{"compound": "As dangling bond (backed by two Ga and one As) with added OH near the interface of Al2O3 on As-terminated GaAs(001)", "system": "1.2 Å inside GaAs from interface 2, where its bottom As-terminated (001) surface meets Al₂O₃", "method": "TASK", "remark": "one site in one model; one charge is only metastable; a lower structure may be missing; the passivant also bonds to other atoms; the passivant doesn't stay bonded at the defect; the defect moves or rebonds away from this site; a nearby site is lower; a lower state of another sort isn't counted; its depth differs with its charge; the same calculation in HSE06 missed its lab check", "trap energy E_T − E_V for the -1/-2 transition, with respect to the GaAs valence band [eV]": -1.54}
{"compound": "•As≡Ga3 dangling bond with an added Cl, near the interface of HfO₂ on GaAs(110)", "system": "depth 1.1 Å in GaAs, interface 2 = lower (110) GaAs face meeting HfO₂", "method": "HISS", "remark": "one site in one model; one charge is only metastable; a lower structure may be missing; the passivant also bonds to other atoms; the passivant doesn't stay bonded at the defect; the defect moves or rebonds away from this site; a nearby site is lower; a lower state of another sort isn't counted; its depth differs with its charge; the same calculation in HSE06 missed its lab check", "trap energy E_T − E_V for the 0/-1 transition, with respect to the GaAs valence band [eV]": -0.18}